Computed values

ReCoB [Pnma] was studied in GGA-PBEsol (remark: not checked against measurements; the lattice has imaginary phonons at 295 K in one or more functionals), where its combined area of the spin-up and spin-down Fermi surfaces equals 21.6 Å⁻², its mean Fermi velocity vF equals 2.27 ×10⁵ m/s and its DOS at EF equals 0.636 states/(eV atom).
Nb₅B₆ [#65] (in the setting with a < b) was studied in LAK (remark: not checked against measurements), where its combined area of the spin-up and spin-down Fermi surfaces equals 24.2 Å⁻², its mean Fermi velocity vF equals 6.62 ×10⁵ m/s and its DOS at EF equals 0.265 states/(eV atom).